crystal  symmetry  system  theory  largest atomic shift in the host crystal [Å]
beta-WP<sub>2</sub>  -  neutral vacant phosphorus site (Va<sub>P</sub>) (4-fold site), periodic cell with 36 atoms  DFT (PBEsol)  0.291
PbFe2TiO6  R3  neutral Pb interstitial, 40-atom cell  DFT (PBEsol)  2.032
Sn<sub>2</sub>GeSiO<sub>8</sub>  Cmm2, #35  neutral oxygen self-interstitial (O<sub>i</sub>), periodic cell with 24 atoms  DFT (PBEsol)  0.527
WN (tungsten nitride)  P6<sub>3</sub>mc, #186  neutral oxygen interstitial defect (O<sub>i</sub>), periodic cell with 36 atoms  DFT (PBE)  1.697
BiTaN2S  P-6m2  neutral N vacancy (4-fold site), 30-atom cell  DFT (r2SCAN)  0.288
BaSrAl<sub>7</sub>Ge (barium strontium aluminum germanide)  P4mm, #99  neutral oxygen interstitial defect (O<sub>i</sub>), periodic cell with 30 atoms  DFT (PBE)  0.349
NaLaNi<sub>4</sub>Si<sub>2</sub> (sodium lanthanum nickel silicide)  P-6m2, #187  neutral sodium self-interstitial (Na<sub>i</sub>), periodic cell with 32 atoms  DFT (r2SCAN)  0.439
Ca<sub>6</sub>MnN<sub>5</sub> (calcium manganese nitride)  P6<sub>3</sub>/mcm, #193  neutral fluorine interstitial defect (F<sub>i</sub>), periodic cell with 24 atoms  DFT (PBEsol)  0.437
fcc Pd  -  neutral palladium self-interstitial (Pd<sub>i</sub>), periodic cell with 27 atoms  DFT (PBEsol)  0.369
intermetallic CsBi  P2<sub>1</sub>/c, #14  neutral vacant bismuth site (Va<sub>Bi</sub>) (site 3 of 4), periodic cell with 32 atoms  DFT (PBE)  0.432
SnSi<sub>7</sub>C<sub>8</sub>  F-43m, #216  neutral hydrogen interstitial defect (H<sub>i</sub>), periodic cell with 32 atoms  DFT-LDA  0.203
TaSiAs  P4/nmm, #129  neutral boron interstitial defect (B<sub>i</sub>), (001)-oriented, in-plane biaxial strain of +1%, supercell size 24 atoms  DFT (PBEsol)  0.307
In<sub>2</sub>Ga<sub>3</sub>As<sub>5</sub> (indium gallium arsenide)  Cm, #8  neutral copper interstitial defect (Cu<sub>i</sub>), periodic cell with 30 atoms  DFT (PBE)  0.086
SnSi<sub>7</sub> (tin silicide)  R3m, #160  neutral hydrogen interstitial defect (H<sub>i</sub>), periodic cell with 32 atoms  DFT (PBEsol)  0.350
CaB<sub>6</sub> (calcium boride)  Pm-3m, #221  neutral boron self-interstitial (B<sub>i</sub>), periodic cell with 56 atoms  DFT (r2SCAN)  0.780
In<sub>2</sub>GaAlN<sub>4</sub> (indium gallium aluminum nitride)  Pm, #6  neutral hydrogen interstitial defect (H<sub>i</sub>), periodic cell with 32 atoms  DFT (PBE)  0.217